Simulation summary

## Sc4ZrNi5 (P4/mmm)
DFT (PBEsol) results
bulk modulus B: 119 GPa

## Sr2PdIn2Sn4 (I4/mmm), La substituting for Sr, 1 in 8
DFT (PBEsol) results
substitutional energy: -0.47 eV

## C54 TiSi2 (Fddd), Pb substituting for Si, 1 in 24
PET-OMat-S (machine-learned potential) results
substitutional energy: 2.55 eV

## Ti2TlC (P63/mmc)
DFT-LDA results
DOS near EF (about ±0.4 eV): 0.390 states/eV per atom

## ordered Sc0.6Ga0.4N, slab cut parallel to the (001) plane, about 8 Å thick ({110} on the underlying cubic axes), with As for the outermost N
optB88-vdW results
DOS near EF (about ±0.2 eV): 0.297 states/eV per atom

## Sr2RuRhO6 (R-3), neutral interstitial H atom (H_i), 30-atom cell, from the pure elements
HSE06 hybrid DFT results
remark: doubtful: it includes the strain energy of another functional's geometry
ΔEf: -0.20 eV

## Sr2IrZn (R3m)
r2SCAN meta-GGA results
DOS near EF (about ±0.4 eV): 0.561 states/eV per atom

## (010)-oriented Zr2CrN3 surface (Immm), 6.7 Å film
HISS results
remark: doubtful: it includes the strain energy of another functional's geometry
γ_surf: 1.25 J/m²

## HgZnS2 (Pna21)
HSE06 hybrid DFT results
calculated minimum direct band gap: 1.708 eV

## Na2LiIrCl6 (R3), neutral interstitial H atom (H_i), 40-atom cell
DFT (PBEsol) results
remark: doubtful: the result may have an error that comes from the set-up or the analysis
highest spin magnetic moment among all atomic sites: 0.272 μ_B

## CuNO3 (R-3c)
mBJ results
strong-absorption onset (α = 10 μm⁻¹): 0.743 eV
optical reflectivity at a wavelength of 589 nm: 73.55 %
optical constant n at 589 nm: 0.405
k at 589 nm: 2.037
optical constant n at 193 nm: 1.767
k at 193 nm: 0.811

## Sc4TaP4N (Immm)
r2SCAN meta-GGA results
remark: doubtful: the cell and its end members may not have kept one structure
excess enthalpy over a mechanical mixture of Immm Sc4TaN5 and Immm Sc4TaP5: 171.2 meV per atom